Computed values

DFT-LDA predicts that a free-standing 2D crystal of Mo2 S1 Se5 W1 (space group Cm) (1 layer) has a computed E_gap of 1.60 eV.
HSE06 hybrid DFT predicts that In4 Sb1 Te3(1 0 0) (space group I4/mmm) (12.3 Å film) has a computed E_gap of 0.00 eV.